Computed values

orthorhombic ordered Cs0.5Rb0.5Hg2As (Pmm2) by GGA-PBEsol => density 7.593 g/cm³, mean distance to the nearest neighbour 3.019 Å, lattice constant a 4.400 Å, lattice constant b 7.852 Å, lattice constant c 7.411 Å, mean distance from the Hg site to its 6 nearest neighbours 3.064 Å
Nb2CoMo6 (C2/m) by GGA-PBEsol => density 9.892 g/cm³, mean distance to the nearest neighbour 2.685 Å, lattice constant a 12.94 Å, lattice constant b 4.434 Å, lattice constant c 5.158 Å, β of the conventional cell 111.5 °
rhombohedral Al2 Ga4 In1 N7 (R3m) by r2SCAN meta-GGA => density 5.532 g/cm³, mean distance to the nearest neighbour 1.934 Å, lattice constant a 3.203 Å, lattice constant c 55.32 Å, mean distance from the N site to its 4 nearest neighbours 1.968 Å
orthorhombic Cl2 Zn1 (Pnnm) by GGA-PBEsol => density 3.717 g/cm³, mean distance to the nearest neighbour 2.389 Å, lattice constant a 5.694 Å, lattice constant b 6.066 Å, lattice constant c 3.525 Å, mean distance from the Zn site to its 6 nearest neighbours 2.455 Å; vs expt.: Cl2 Zn1 (α, I-42d): density = 2.91 g/cm³
tetragonal As3 K1 Mn4 (P4/mmm) by r2SCAN meta-GGA => density 4.487 g/cm³, mean distance to the nearest neighbour 2.687 Å, lattice constant a 4.250 Å, mean distance from the Mn site to its 4 nearest neighbours 2.591 Å
CaLaAuGa (P4/nmm) by r2SCAN meta-GGA => density 7.265 g/cm³, mean distance to the nearest neighbour 3.190 Å
triclinic C2H4FNS (P-1) by r²SCAN+D3(BJ) => density 1.578 g/cm³, mean distance to the nearest neighbour 1.192 Å, lattice constant b 5.821 Å, mean distance from the S site to its first shell of neighbours 1.668 Å
tetragonal In1 Pd2 Ti1 (P4/mmm) by r2SCAN meta-GGA => density 9.334 g/cm³, mean distance to the nearest neighbour 2.742 Å, lattice constant a 3.252 Å, lattice constant c 6.316 Å, mean distance from the Ti site to its 14 nearest neighbours 2.917 Å
tetragonal Au5 Cd4 (I4/mmm) by r2SCAN meta-GGA (remark: doubtful) => density 14.09 g/cm³
tetragonal Cu1 Ti1 Zr2 (P4mm) by r2SCAN meta-GGA => density 6.530 g/cm³, mean distance to the nearest neighbour 2.791 Å, lattice constant a 3.103 Å, lattice constant c 7.761 Å, mean distance from the Zr site to its 14 nearest neighbours 3.205 Å
Ti2Ag3Al3 (Pmmm) by r2SCAN meta-GGA => density 6.351 g/cm³, mean distance to the nearest neighbour 2.782 Å, lattice constant a 4.093 Å, lattice constant b 4.176 Å, lattice constant c 7.653 Å, mean distance from the Ag site to its 12 nearest neighbours 2.861 Å
tetragonal Cd1 Rb2 Si1 Te4 (I-42m) by r2SCAN meta-GGA => density 4.739 g/cm³, mean distance to the nearest neighbour 2.865 Å, lattice constant a 8.884 Å, lattice constant c 7.296 Å, mean distance from the Si site to its 4 nearest neighbours 2.550 Å
hexagonal F6 Rb2 U1 (P-62m) by GGA-PBEsol => density 5.831 g/cm³, mean distance to the nearest neighbour 2.403 Å, lattice constant a 6.813 Å, lattice constant c 3.705 Å, mean distance from the Rb site to its 9 nearest neighbours 2.875 Å
rhombohedral Co3 Pu1 (R-3m) by GGA-PBEsol (remark: doubtful) => density 13.11 g/cm³, mean distance to the nearest neighbour 2.499 Å, lattice constant a 4.809 Å, lattice constant c 23.96 Å, mean distance from the Co site to its first shell of neighbours 2.416 Å; vs expt.: a = 5.003, c = 24.42 Å (PuNi3 type)
hexagonal S6 Ti2 W1 (P-6m2) by r²SCAN+D3(BJ) => density 4.552 g/cm³, mean distance to the nearest neighbour 2.418 Å, lattice constant a 3.267 Å, lattice constant c 18.63 Å, mean distance from the Ti site to its 6 nearest neighbours 2.416 Å
cubic I1 Li6 O5 P1 (F-43m) by HSE06 hybrid DFT => density 3.132 g/cm³, mean distance to the nearest neighbour 1.870 Å, lattice constant a 8.400 Å, mean distance from the I site to its 12 nearest neighbours 2.974 Å